DFT results

Calculations on HfAg$_{2}$RbBr$_{8}$ (space group #2) with r2SCAN+rVV10 yield a Fermi-level DOS projected onto Ag 4d orbitals (per eV per Ag atom) of 0.31, a Fermi-level DOS projected onto Hf 5d orbitals (per eV per Hf atom) of 0.010 and a Fermi-level DOS projected onto Br 4p orbitals (per eV per Br atom) of 0.20.
Calculations on IrMo$_{4}$Ta$_{5}$ (space group #123) with r2SCAN yield a Fermi-level DOS projected onto Ta 5d orbitals (per eV per Ta atom) of 0.30, a Fermi-level DOS projected onto Mo 4d orbitals (per eV per Mo atom) of 0.51 and a Fermi-level DOS projected onto Ir 5d orbitals (per eV per Ir atom) of 0.62.
With r2SCAN, we obtain for SnNi$_{2}$Zr$_{2}$Sb (space group #122) a Fermi-level DOS projected onto Zr 4d orbitals (per eV per Zr atom) of 0.63, a Fermi-level DOS projected onto Ni 3d orbitals (per eV per Ni atom) of 0.35, a Fermi-level DOS projected onto Sn 5s orbitals (per eV per Sn atom) of 0.006, a Fermi-level DOS projected onto Sn 5p orbitals (per eV per Sn atom) of 0.17, a Fermi-level DOS projected onto Sb 5s orbitals (per eV per Sb atom) of 0.009 and a Fermi-level DOS projected onto Sb 5p orbitals (per eV per Sb atom) of 0.15.
With r2SCAN+rVV10, we obtain for ordered Y$_{2}$Se$_{0.25}$S$_{0.75}$ (space group #166) a Fermi-level DOS projected onto Y 4d orbitals (per eV per Y atom) of 0.72, a Fermi-level DOS projected onto Se 4p orbitals (per eV per Se atom) of 0.061 and a Fermi-level DOS projected onto S 3p orbitals (per eV per S atom) of 0.056.
With r2SCAN, we obtain for Rh$_{2}$Ge$_{3}$ (space group #12) a Fermi-level DOS projected onto Rh 4d orbitals (per eV per Rh atom) of 0.36, a Fermi-level DOS projected onto Ge 4s orbitals (per eV per Ge atom) of 0.035 and a Fermi-level DOS projected onto Ge 4p orbitals (per eV per Ge atom) of 0.27.
Calculations on AuPtPdSc (space group #119) with r2SCAN yield a Fermi-level DOS projected onto Sc 3d orbitals (per eV per Sc atom) of 0.41, a Fermi-level DOS projected onto Pd 4d orbitals (per eV per Pd atom) of 0.12, a Fermi-level DOS projected onto Pt 5d orbitals (per eV per Pt atom) of 0.14 and a Fermi-level DOS projected onto Au 5d orbitals (per eV per Au atom) of 0.049.
Calculations on Zn$_{7}$Sc$_{2}$ (space group #63) with r2SCAN yield a Fermi-level DOS projected onto Sc 3d orbitals (per eV per Sc atom) of 0.83 and a Fermi-level DOS projected onto Zn 3d orbitals (per eV per Zn atom) of 0.008.
Calculations on Ni$_{3}$Sb$_{5}$Te (space group #10) with r2SCAN yield a Fermi-level DOS projected onto Ni 3d orbitals (per eV per Ni atom) of 0.45, a Fermi-level DOS projected onto Sb 5s orbitals (per eV per Sb atom) of 0.063, a Fermi-level DOS projected onto Sb 5p orbitals (per eV per Sb atom) of 0.30, a Fermi-level DOS projected onto Te 5s orbitals (per eV per Te atom) of 0.041 and a Fermi-level DOS projected onto Te 5p orbitals (per eV per Te atom) of 0.29.
Calculations on Fe$_{2}$YSi$_{2}$ (space group #139) with r2SCAN yield a Fermi-level DOS projected onto Y 4d orbitals (per eV per Y atom) of 0.32, a Fermi-level DOS projected onto Fe 3d orbitals (per eV per Fe atom) of 0.31 and a Fermi-level DOS projected onto Si 3p orbitals (per eV per Si atom) of 0.14.
Calculations on Rh$_{3}$Sc$_{2}$Si$_{5}$ (space group #15) with r2SCAN yield a Fermi-level DOS projected onto Sc 3d orbitals (per eV per Sc atom) of 0.50, a Fermi-level DOS projected onto Rh 4d orbitals (per eV per Rh atom) of 0.39 and a Fermi-level DOS projected onto Si 3p orbitals (per eV per Si atom) of 0.17.
Calculations on Sr2Pt4In3Ge (space group P-4m2) with r2SCAN yield a Fermi-level DOS projected onto Sr 4d orbitals (per eV per Sr atom) of 0.35, a Fermi-level DOS projected onto Pt 5d orbitals (per eV per Pt atom) of 0.26, a Fermi-level DOS projected onto In 5s orbitals (per eV per In atom) of 0.089, a Fermi-level DOS projected onto In 5p orbitals (per eV per In atom) of 0.39, a Fermi-level DOS projected onto Ge 4s orbitals (per eV per Ge atom) of 0.033 and a Fermi-level DOS projected onto Ge 4p orbitals (per eV per Ge atom) of 0.55.
With r2SCAN, we obtain for AlCoV (space group #63) a Fermi-level DOS projected onto V 3d orbitals (per eV per V atom) of 0.68, a Fermi-level DOS projected onto Co 3d orbitals (per eV per Co atom) of 0.38 and a Fermi-level DOS projected onto Al 3p orbitals (per eV per Al atom) of 0.11.